DFT results

W2NbAl5 intermetallic [I4/mmm, No. 139]; optB88-vdW; density of states within about 0.2 eV of the Fermi energy: 0.558 states/eV per atom
C44H34N2S6 [P-1]; rVV10; mass per unit volume: 1.509 g/cm^3; average nearest-neighbor distance ⟨dNN⟩: 1.217 Å; unit-cell parameter a: 4.247 Å; cell parameter along the b axis: 13.50 Å; c: 16.03 Å; average distance from the S site to its first coordination shell: 1.736 Å
Hf2Zr2TiS10 (hafnium zirconium titanium sulfide) [R3m, No. 160]; BEEF-vdW; calculated band gap: 0.00 eV
Ga8Se5S3 [P3m1, No. 156], biaxially strained by -1% in the (0001) plane; PBEsol+D3(BJ); E_strain: 2.018 meV atom⁻¹; mean in-plane stress σ∥ (positive = tensile): -1.344 GPa
Ba2SrCaS4 (barium strontium calcium sulfide) [P-1, No. 2]; DFT-LDA (remark: doubtful: it includes the strain energy of another functional's geometry); energy relative to the ordered P2/m structure: 23.19 meV atom⁻¹
Pb2Cd2S3Te [Amm2, No. 38]; hybrid DFT (HSE06); unit-cell parameter a: 4.391 Å; cell parameter along the b axis: 9.663 Å; c: 11.62 Å; mass per unit volume: 5.814 g/cm^3; average nearest-neighbor distance ⟨dNN⟩: 2.685 Å
Ta8Zn intermetallic [I4/mmm, No. 139]; PET-OMAD-S (machine-learned potential); cell volume per atom: 17.3 A^3/atom
Y2FeC (yttrium iron carbide) [Immm, No. 71], spins antiparallel between neighbouring (001) planes; DFT-LDA (remark: doubtful: it includes the strain energy of another functional's geometry); energy difference E − E(FM start): -3.32 meV per Fe atom
AuAgPd2In2 intermetallic [P3m1, No. 156]; DFT (r2SCAN); mass per unit volume: 11.81 g/cm^3; average nearest-neighbor distance ⟨dNN⟩: 2.793 Å; unit-cell parameter a: 4.603 Å; c: 5.727 Å; average distance from the Pd site to its first coordination shell: 2.943 Å
Hg2Zn2SeTe3 [P-4m2, No. 115]; DFT (r2SCAN); optical transition energy (median): 3.630 eV
NiAgIr6 [P4/mmm], on the lattice of PtAgIr6; optB88-vdW; net magnetic moment μ: 0.33 μB/atom
Ag3CuAl4Te8 [P-4]; PET-OMat-S+D3(BJ) (machine-learned potential); min. optical phonon freq. at Γ (imag. as negative): 19.00 cm-1